DFT results

We ran DFT-r2SCAN on molybdenum replacing zirconium in Pb2ZrTiO6 [R3m] and found that its shortest Mo–O bond length, q = +2 is 1.80 Å, its distance of the Mo atom from the lattice site, charge +2 is 0.02 Å, its shortest Mo–O bond length, q = +1 is 1.77 Å, its distance of the Mo atom from the lattice site, charge +1 is 0.04 Å, its shortest Mo–O bond length, q = 0 is 1.91 Å and its distance of the Mo atom from the lattice site, charge 0 is 0.08 Å.
When the reaction O-H* + MoCl5 → O-MoCl4* + HCl at a full inhibitor layer of bis(dimethylamino)dimethylsilane (bound by SiMe2(NMe2)2 + H* → SiC4H12N* + C2H7N; 0.7 per nm²) on SiOCH, modeled as methylated amorphous SiO2 with 2.8 Si-CH3 and 1.4 OH per nm² (1.45 nm² supercell, gas pressure 10 Pa) is calculated with transition-state theory on optB88-vdW//r2SCAN+rVV10 (remark: not checked against measurements; its electronic state is in doubt; one patch of a glass that a learned potential made; the adsorbed precursor is ionized, so this holds only at about one per cell; the slab may have a lower form; with estimated vibrations), the log10 of the net rate per site in s⁻¹ at 250 °C, ignoring competing reactions is -13.6, the log10 of the net rate per site in s⁻¹ at 400 °C, ignoring competing reactions is -10.8 and the log10 of the net rate per site in s⁻¹ at 550 °C, ignoring competing reactions is -8.9.
We ran LAK on r2SCAN geometries on an O atom (neighbours Ga at 1.82 Å (which has 4 O), In at 2.08 Å (4 O), In at 2.18 Å (6 O); 2.75 Å from the defect) at an O vacancy (charge +1; the missing O was bonded to 1 In, 1 Ga and 1 Zn; nearest metals In at 1.8 Å, Zn at 2.1 Å, Ga at 2.8 Å, In at 3.0 Å and Ga at 3.3 Å) in InGaZnO4 (amorphous, low density, 5.24 g/cm³) (remark: not checked against measurements; a learned potential made the glass; this form is never the stable one in HSE06) and found that its ¹⁷O Fermi contact term is -50.6 MHz, its principal value of A(¹⁷O) with the smallest magnitude is -39.1 MHz, its oxygen-17 principal hyperfine parameter A of intermediate magnitude is -39.3 MHz and its principal ¹⁷O hyperfine coupling constant of largest magnitude is -73.4 MHz.
We ran DFT-r2SCAN on Si [Fd-3m] (compressed along the [100] axis, cell otherwise free to relax) and found that its compressive true stress σ_true at 12% compressive strain is 11.9 GPa, its compressive true stress σ_true at 14% compressive strain is 12.6 GPa, its compressive true stress σ_true at 16% compressive strain is 13.2 GPa, its compressive true stress σ_true at 18% compressive strain is 13.4 GPa, its compressive true stress σ_true at 20% compressive strain is 13.5 GPa and its compressive true stress σ_true at 22% compressive strain is 13.5 GPa.
When an In atom (with a share of the trapped electrons; neighbours O at 2.05, 2.12 and 2.13 Å; nearest metal In at 2.84 Å; 2.87 Å from the defect) at interstitial H (charge -1; as a hydroxyl; nearest metals In at 2.6 Å, In at 2.7 Å, In at 2.8 Å, In at 2.9 Å and In at 3.1 Å) in amorphous In-Ga-O with In:Ga = 3:1 is calculated with DFT-r2SCAN (remark: such values missed their lab check, which had only other elements; a learned potential made the glass; it may ionize in a larger cell; metals trap two of the electrons, and in HSE06 such forms are almost never as stable as charge +1; the sign means little, as η is near 1), the ¹¹⁵In quadrupolar coupling constant C_Q is 190 MHz and the EFG asymmetry parameter η is 0.96.
When the magnesium interstitial in rutile SnO2 [P4_2/mnm] is calculated with r2SCAN with HSE06 band edges (remark: a further charge may be stable; a lower state may be missing), the maximum stable charge state, q_max is 2 e and the minimum stable charge state is 0.00 e.
We ran rev-vdW-DF2 on CCHCHCHCHCC/Ru(10-15) (remark: this method missed its lab check) and found that its formation energy (reference species: CH4(g), H2(g)) is 5.85 eV.
When the gas-phase dissociative electron attachment e⁻ + SnCl3(NCO) → SnCl2(NCO) + Cl⁻ is calculated with B2GP-PLYP-D3(BJ)//ωB97X-D3(BJ) (remark: not checked against measurements), the 0 K thermochemical threshold energy is 0.02 eV.
We ran r2SCAN+rVV10 on antipolar orthorhombic (Pbca) ZrO2 with Y on 6.25% of the cation sites and compensating vacancies on 1.56% of the O sites, with the dopants filling adjacent cation planes in turn, normal to the polar phase's b axis (Zr30Y2O63 supercell, zero stress) (remark: not checked against measurements) and found that its ΔE relative to the polar Pca2_1 phase is -10.9 meV per formula unit.
When orthorhombic antipolar ZrO2 (space group No. 61, Pbca) containing aluminum on 12.5% of its cation sites and charge-balancing oxygen vacancies on 3.12% of its O sites (fully relaxed Zr28Al4O62 supercell, one special quasi-random structure) is calculated with DFT (LDA) (remark: not checked against measurements; the polar phase is strongly distorted), the ΔE relative to the polar Pca2_1 phase is 29.3 meV per formula unit.
When aqueous-phase [In(NO3)3(H2O)3] (octahedral, singlet, ligand bound by 3 O; ligand, in any protonation state: nitrate) is calculated with B3LYP-D4/C-PCM with no outer waters, the largest harmonic wavenumber is 3790 cm^-1.
When the isolated neutral Pd–Os diatomic system (different orbitals for different spins, lowest state found) is calculated with scalar-relativistic r2SCAN, the expectation value of the total spin-squared operator S² at r = 0.9 Å is 2.02, the expectation value of the total spin-squared operator S² at r = 1 Å is 2.06, the expectation value of the total spin-squared operator S² at r = 1.1 Å is 2.01, the expectation value of the total spin-squared operator S² at r = 1.2 Å is 2.01, the expectation value of the total spin-squared operator S² at r = 1.3 Å is 0.00 and the expectation value of the total spin-squared operator S² at r = 1.4 Å is 2.01.
When Zr-N scission by HCl at an oxidized Zr nitride surface (aqueous, cluster model Zr(OH)3-NHZr(OH)3) (explicit solvation by 3 extra waters, 1 molar etchant in preassociated form, bond from metal to entering group formed first) is calculated with ωB97M-V/SMD//B3LYP-D4 (remark: this method missed its lab check; the change with temperature is unreliable; rough, as its top isn't a saddle; the metal has fewer neighbors than in many solids, so may react far more easily than its film; the metal may hold too few waters; ωB97M-V's barriers on metals are below measured ones; forms with a further bridge, which can be much lower, were left out), the ΔG‡(80 °C, largest rise from reactants or any earlier minimum) is 69.9 kJ mol⁻¹ and the lg(k/s⁻¹) per bond from Eyring theory at 80 °C and c(preassociated etchant) = 1 mol/L is 2.5.
When the titanium interstitial in m-HfO2 (charge +1, spin 1/2, about Ci symmetry, nucleus: O with 1 Ti at 2.05 Å and 3 Hf at 2.08 to 2.19 Å, 2.05 Å from the atom with the most spin, mean of 2 alike) is calculated with PBEsol on HSE06 geometries, the isotropic part of the ¹⁷O hyperfine tensor is 1.40 MHz, the ¹⁷O dipolar hyperfine coupling T (A∥ = a_iso + 2T) is -1.95 MHz, the ¹⁷O C_Q is 0.68 MHz and the spin-up minus spin-down electron count in the atom's Voronoi cell is 0.021 electrons.
When a free-standing slab model of the anatase (I41/amd) TiO2 (101) surface containing 2 cation layers (no adsorbates) is calculated with PBEsol on r2SCAN+rVV10 geometries (remark: not checked against measurements; these methods wrongly put other TiO2 phases below rutile), the total energy referenced to the bulk rutile structure (space group P42/mnm) is 250.2 meV per cation and the ΔE_bulk of the parent crystal vs. rutile (P42/mnm) is -63.4 meV per cation.
We ran LAK on r2SCAN geometries on a Ga atom (bonded to 4 O; 2.49 Å from the defect) at interstitial H (charge -1; as a hydroxyl; nearest metals Zn at 2.5 Å, Ga at 2.5 Å, In at 2.7 Å, Ga at 2.8 Å and Ga at 2.8 Å) in amorphous In-Ga-Zn oxide (In:Ga:Zn = 2:2:1) (remark: such values missed their lab check; a learned potential made the glass; metals trap two of the electrons, and in HSE06 such forms are almost never as stable as charge +1) and found that its ⁷¹Ga QCC (C_Q) is -13.8 MHz.
We ran r2SCAN+rVV10 on dual cation-doped m-HfO2 (P21/c) with Y on 6.25% and Si on 3.12% of cation sites and charge-compensating vacancies on 1.56% of O sites (fully relaxed Hf29Y2SiO63 supercell, one special quasi-random structure) (remark: not checked against measurements) and found that its shortest cell edge in the pseudocubic setting is 5.118 Å, its intermediate edge length of the pseudocubic cell is 5.175 Å and its longest cell edge in the pseudocubic setting is 5.305 Å.
We ran optB88-vdW//r2SCAN+rVV10 on the reaction O-H* + RuO4 → O* and (RuO4·H)* on O-terminated TiN(111) with 1 ML O on the sites of the next N layer and H on 1/3 of the O atoms (0.93 nm² surface unit cell) (remark: r2SCAN+rVV10 missed its lab check on barriers; includes a rearrangement of the surface) and found that its E_a from the adsorbed state is 0.09 eV.
We ran ωB97M-V/SMD//B3LYP-D4 with 12 explicit outer waters on In(C10H8N2)(H2O)4³⁺ (aq) (octahedral, singlet, ligand bound by 2 ring N; ligand, in any protonation state: 2,2′-bipyridine) and found that its net IAO charge on the outer-sphere waters is 0.73 e.
When gaseous TaCl(OH)⁻ (triplet, anion of: chloro(hydroxo)tantalum) is calculated with PBE0-D3(BJ)//ωB97X-D3(BJ) (remark: the singlet is spin-contaminated, so the true gap is probably about twice this; a ground state's spin is unsure), the E(singlet) − E(triplet) is 0.22 eV.
We ran B2GP-PLYP-D3(BJ)//ωB97X-D3(BJ) on the gas-phase dissociative ionization e⁻ + SiMe3(NC4H8) → SiMe2(NC4H8)⁺ + CH3 + 2 e⁻ (ligand: pyrrolidino) (remark: not checked against measurements) and found that its 0 K thermochemical threshold energy is 9.00 eV.
We ran DFT-HSE06 on N-vacancy defect near the interface between Al2O3 and GaN(0001) (GaN side of interface 1, the Ga-face (0001) of GaN facing Al2O3, 1.5 Å in, 4 Ga neighbours) (remark: one site in one model; a metastable level; the defect moves or rebonds away from this site; includes a wider rearrangement of the stack; not converged with the cell's size; this method missed its lab check; includes rebonding) and found that its vertical charge transition level above the GaN VBM (charge +2 → +3) is 0.18 eV, its energy gained by relaxing the defect in charge state +3 from the geometry of charge state +2 is 1.87 eV and its ΔQ (+3/+2) is 11.5 amu^½ Å.
We ran transition-state theory on PBE0-D3(BJ) on the gas-phase reaction P(OiPr)3 + NH3 → P(NH2)(OiPr)2 + iPrOH (remark: not checked against measurements; the barrier from the reactants' complex may be much higher) and found that its log10 of the pseudo-first-order rate constant in s⁻¹ at 100 Pa of co-reactant and 200 °C is -20.8, its log10 of the pseudo-first-order rate constant in s⁻¹ at 100 Pa of co-reactant and 300 °C is -16.9 and its log10 of the pseudo-first-order rate constant in s⁻¹ at 100 Pa of co-reactant and 400 °C is -14.0.
When LaRh3Ga2 [P6/mmm] (geometry optimized at the r²SCAN level) is calculated with r2SCAN + spin-orbit coupling + Boltzmann transport with a constant mean free path (remark: the same calculation in r2SCAN missed its lab check; may not be converged; so anisotropic that a polycrystal's value can lie far from the mean), the apparent carrier concentration from the magnitude of the mean Hall coefficient at 295 K is 2.10 ×10²² cm⁻³ and the Hall mobility μ_H at 295 K per nanometer of mean free path is 2.57 cm²/(V s).